Computed values

Within DFT (r2SCAN), Sc2O2Te (No. 139) is found to have a bulk modulus of 98 GPa. Within DFT (r2SCAN), Y2Mn3RuGe4 (No. 115) is found to have a bulk modulus of 104 GPa. MnOF (C2/m) was studied in r2SCAN+U, where its bulk modulus equals 126 GPa. Within DFT (r2SCAN), Zr2TiNi4As4 (No. 6) is found to have a bulk modulus of 146 GPa. CsBrF4 (Immm) was studied in DFT (r2SCAN), where its bulk modulus equals 19 GPa. CaCrFeP2 (No. 119) was studied in DFT (r2SCAN), where its bulk modulus equals 60 GPa. Within DFT (r2SCAN), Y2PdN2 (I4/mmm) is found to have a bulk modulus of 152 GPa. Within DFT (r2SCAN), Ti3CoAu (Cmcm) is found to have a bulk modulus of 137 GPa. La2OSe2 (No. 14) was studied in DFT (r2SCAN), where its bulk modulus equals 73 GPa. Within DFT (r2SCAN), Ba4ScRu3O12 (No. 166) is found to have a bulk modulus of 125 GPa. Within DFT (r2SCAN), Sc3Cu2Si4 (C2/m) is found to have a bulk modulus of 116 GPa. Sr2BeGe2O7 (P-421m) was studied in DFT (r2SCAN), where its bulk modulus equals 101 GPa.